Calculated properties

We ran DFT (PBEsol) on Cr3GaC2 (P63/mmc) and found that its elastic shear modulus is 112 GPa and its elastic modulus (E) is 284 GPa.

We ran r2SCAN+U on Cr7Ho8SbO32 (I222, No. 23) and found that its elastic shear modulus is 53 GPa and its elastic modulus (E) is 142 GPa.